When Ta7Co [Pm-3] is calculated with PBEsol, the density of states within about 0.2 eV of the Fermi level is 1.003 states/eV per atom, the shear modulus (Hill average) is 78.54 GPa, the Young's modulus (Hill average) is 210.0 GPa, the elastic constant C11 is 349.9 GPa, the elastic constant C12 is 147.0 GPa and the elastic constant C44 is 66.12 GPa.
We ran HSE06 on YNiS3 [Pnma] and found that its computed band gap is 0.00 eV.